Simulation summary

At the DFT (LDA) level, the Ga$_4$NP$_2$As (010) surface [Cm] (9.3-Å-thick slab) shows an E$_{vac}$ − E$_{CBM}$ of 4.55 eV. At the r²SCAN+D3(BJ) level, a sheet of Sb6S4Se2Te3 [Cm] (2 layers) (remark: doubtful) shows an E$_{vac}$ − E$_{CBM}$ of 4.31 eV. According to r²SCAN+D3(BJ), a two-dimensional crystal of TiSnPt$_2$Se$_8$ [Cm] (3 layers thick) (remark: doubtful: the reference from which the result counts may be unsound) has an E$_{vac}$ − E$_{CBM}$ of 5.00 eV. According to BEEF-vdW, the InAl$_2$B$_2$As$_5$ (010) surface [Cm] (3.8-Å-thick slab) has an E$_{vac}$ − E$_{CBM}$ of 4.16 eV. At the DFT-HSE06 level, the vanadium(III) fluoride (001) surface [Pnma] (7.8-Å-thick slab) (remark: doubtful: the result may owe much to the strain of another method's geometry) shows an E$_{vac}$ − E$_{CBM}$ of 7.36 eV. At the DFT-r2SCAN level, the Cu$_2$ZrS$_3$ (100) surface [C2/m] (9.1-Å-thick slab) shows an E$_{vac}$ − E$_{CBM}$ of 4.05 eV. At the r²SCAN+SOC level, the LuBiO$_4$ (010) surface [P2/c] (10.8-Å-thick slab) (remark: doubtful: the cells may differ in a second way, such as a distortion that only some of them made, so their differences needn't come from the stated change) shows an E$_{vac}$ − E$_{CBM}$ of 5.99 eV. At the r²SCAN+D3(BJ)-ATM level, the InGaAs$_2$ (100) surface [P-4m2] (6.2-Å-thick slab) shows an E$_{vac}$ − E$_{CBM}$ of 4.59 eV. At the DFT (LDA) level, the (10-10) surface of Cs2CaCdI6 [P-3m1] (21.4 Å film) shows an E$_{vac}$ − E$_{CBM}$ of 3.38 eV. At the DFT-HSE06 level, a (110)-cut slab of FrTlCl$_3$ (thickness ≈ 8 Å) shows an E$_{vac}$ − E$_{CBM}$ of 4.18 eV. According to HSE12s, the Mg$_2$Cd$_3$S$_4$Se (11-20) surface [R3m] (8.2-Å-thick slab) has an E$_{vac}$ − E$_{CBM}$ of 3.64 eV. According to SOGGA, a two-dimensional crystal of HMnCl$_3$ [P-1] (number of layers: 1) (remark: not the ground state) has an E$_{vac}$ − E$_{CBM}$ of 4.17 eV.